With DFT-r2SCAN, we obtain for tetragonal Sc$_3$MnPt$_4$ (P4/mmm) a Sc 3d partial density of states at the Fermi level per eV per Sc atom of 0.47, a Mn 3d partial density of states at the Fermi level per eV per Mn atom of 0.21 and a Pt 5d partial density of states at the Fermi level per eV per Pt atom of 0.25.
Calculations on Ni3Fe2Sb(PO4)6 (R3) with r²SCAN+U yield a Ni 3d partial density of states at the Fermi level per eV per Ni atom of 0.40, a Fe 3d partial density of states at the Fermi level per eV per Fe atom of 0.024, a Sb 5s partial density of states at the Fermi level per eV per Sb atom of 0.001, a Sb 5p partial density of states at the Fermi level per eV per Sb atom of 0.001, a P 3p partial density of states at the Fermi level per eV per P atom of 0.006 and an O 2p partial density of states at the Fermi level per eV per O atom of 0.21.
With DFT-r2SCAN, we obtain for LaAuH (P4/nmm) a La 5d partial density of states at the Fermi level per eV per La atom of 0.91, a La 4f partial density of states at the Fermi level per eV per La atom of 0.10, an Au 5d partial density of states at the Fermi level per eV per Au atom of 0.052 and a H 1s partial density of states at the Fermi level per eV per H atom of 0.036.
Calculations on Mg3Ag4 (R-3) with DFT-r2SCAN yield an Ag 4d partial density of states at the Fermi level per eV per Ag atom of 0.026.
With DFT-r2SCAN, we obtain for BaAg6Sn4 (P-6m2) a Ba 5d partial density of states at the Fermi level per eV per Ba atom of 0.46, an Ag 4d partial density of states at the Fermi level per eV per Ag atom of 0.080, a Sn 5s partial density of states at the Fermi level per eV per Sn atom of 0.082 and a Sn 5p partial density of states at the Fermi level per eV per Sn atom of 0.68.
With DFT-r2SCAN, we obtain for cubic La$_3$Al (Pm$\bar{3}$m) a La 5d partial density of states at the Fermi level per eV per La atom of 1.38, a La 4f partial density of states at the Fermi level per eV per La atom of 0.16 and an Al 3p partial density of states at the Fermi level per eV per Al atom of 0.80.
With DFT-r2SCAN, we obtain for tetragonal KHgIn$_3$ (I4mm) a Hg 5d partial density of states at the Fermi level per eV per Hg atom of 0.023, an In 5s partial density of states at the Fermi level per eV per In atom of 0.077 and an In 5p partial density of states at the Fermi level per eV per In atom of 0.55.
Calculations on monoclinic Y$_2$Sc$_4$In$_3$C$_3$ (C2/c) with DFT-r2SCAN yield an Y 4d partial density of states at the Fermi level per eV per Y atom of 0.40, a Sc 3d partial density of states at the Fermi level per eV per Sc atom of 0.53, an In 5s partial density of states at the Fermi level per eV per In atom of 0.075, an In 5p partial density of states at the Fermi level per eV per In atom of 0.73 and a C 2p partial density of states at the Fermi level per eV per C atom of 0.11.
Calculations on orthorhombic Ti$_5$MoIr$_6$ (Immm) with DFT-r2SCAN yield a Ti 3d partial density of states at the Fermi level per eV per Ti atom of 0.45, a Mo 4d partial density of states at the Fermi level per eV per Mo atom of 0.61 and an Ir 5d partial density of states at the Fermi level per eV per Ir atom of 0.18.
Calculations on tetragonal Ca$_5$Ni$_3$ (I4/mcm) with DFT-r2SCAN yield a Ca 3d partial density of states at the Fermi level per eV per Ca atom of 0.39 and a Ni 3d partial density of states at the Fermi level per eV per Ni atom of 0.39.
Calculations on AgNiSnS4 (Imma) with DFT-r2SCAN yield an Ag 4d partial density of states at the Fermi level per eV per Ag atom of 0.11, a Ni 3d partial density of states at the Fermi level per eV per Ni atom of 0.40, a Sn 5s partial density of states at the Fermi level per eV per Sn atom of 0.008, a Sn 5p partial density of states at the Fermi level per eV per Sn atom of 0.022 and a S 3p partial density of states at the Fermi level per eV per S atom of 0.30.
Calculations on rhombohedral CrZr$_3$S$_8$ (R$\bar{3}$m) with r²SCAN+rVV10 yield a Cr 3d partial density of states at the Fermi level per eV per Cr atom of 1.15, a Zr 4d partial density of states at the Fermi level per eV per Zr atom of 0.070 and a S 3p partial density of states at the Fermi level per eV per S atom of 0.63.
Calculations on tetragonal SrAu$_2$InGa (P4/nmm) with DFT-r2SCAN yield a Sr 4d partial density of states at the Fermi level per eV per Sr atom of 0.50, an Au 5d partial density of states at the Fermi level per eV per Au atom of 0.087, an In 5s partial density of states at the Fermi level per eV per In atom of 0.060, an In 5p partial density of states at the Fermi level per eV per In atom of 0.62, a Ga 4s partial density of states at the Fermi level per eV per Ga atom of 0.056 and a Ga 4p partial density of states at the Fermi level per eV per Ga atom of 0.48.
With DFT-r2SCAN, we obtain for monoclinic V$_4$Mo$_2$Ga$_3$C$_3$ (C2/c) a V 3d partial density of states at the Fermi level per eV per V atom of 1.06, a Mo 4d partial density of states at the Fermi level per eV per Mo atom of 0.79, a Ga 4s partial density of states at the Fermi level per eV per Ga atom of 0.008, a Ga 4p partial density of states at the Fermi level per eV per Ga atom of 0.10 and a C 2p partial density of states at the Fermi level per eV per C atom of 0.048.
With DFT-r2SCAN, we obtain for Sc2Ga3Al (P63/mmc) a Sc 3d partial density of states at the Fermi level per eV per Sc atom of 0.95, a Ga 4s partial density of states at the Fermi level per eV per Ga atom of 0.024, a Ga 4p partial density of states at the Fermi level per eV per Ga atom of 0.19 and an Al 3p partial density of states at the Fermi level per eV per Al atom of 0.14.
With DFT-r2SCAN, we obtain for orthorhombic VCr$_2$Ir$_5$ (Immm) a V 3d partial density of states at the Fermi level per eV per V atom of 0.99, a Cr 3d partial density of states at the Fermi level per eV per Cr atom of 0.73 and an Ir 5d partial density of states at the Fermi level per eV per Ir atom of 0.49.